Computed values

With a model fitted to full electron-phonon transport (PBEsol, on bands fitted to HSE06's, with spin-orbit coupling), we obtain for In$_{3}$AlO$_{6}$ in R3, rhombohedral (carriers: holes) an optimal orientation-averaged p-type S²σ from a model fitted to full e-ph matrix elements of 18 μW/(cm K²).
Calculations on barium zinc oxide in P3$_{1}$21, trigonal with a model fitted to full electron-phonon transport (PBEsol, on bands fitted to HSE06's, with spin-orbit coupling) yield an optimal orientation-averaged p-type S²σ from a model fitted to full e-ph matrix elements of 2.9 μW/(cm K²).
Calculations on SrZnO2 in Pnma with a model fitted to full electron-phonon transport (PBEsol, on bands fitted to HSE06's) yield an optimal orientation-averaged p-type S²σ from a model fitted to full e-ph matrix elements of 4.2 μW/(cm K²) and an optimized power factor S²σ for electron doping (directional mean, model calibrated on full matrix elements) of 2.5 μW/(cm K²).
With a model fitted to full electron-phonon transport (PBEsol, on bands fitted to HSE06's), we obtain for rubidium niobate in P4mm, tetragonal an optimal orientation-averaged p-type S²σ from a model fitted to full e-ph matrix elements of 2.5 μW/(cm K²).
Calculations on Tl$_{2}$PbZrSe$_{4}$ in C2/c, monoclinic with a model fitted to full electron-phonon transport (PBEsol, on bands fitted to HSE06's) yield an optimal orientation-averaged p-type S²σ from a model fitted to full e-ph matrix elements of 5.1 μW/(cm K²).
Calculations on CdAsP in I212121 with a model fitted to full electron-phonon transport (PBEsol, on bands fitted to HSE06's, with spin-orbit coupling) yield an optimal orientation-averaged p-type S²σ from a model fitted to full e-ph matrix elements of 22 μW/(cm K²).
With a model fitted to full electron-phonon transport (PBEsol, on bands fitted to HSE06's), we obtain for wurtzite AlN in P63mc an optimal orientation-averaged p-type S²σ from a model fitted to full e-ph matrix elements of 18 μW/(cm K²).
Calculations on Ge$_{2}$S$_{3}$ in Pnma, orthorhombic with a model fitted to full electron-phonon transport (PBEsol, on bands fitted to HSE06's) yield an optimal orientation-averaged p-type S²σ from a model fitted to full e-ph matrix elements of 5.3 μW/(cm K²).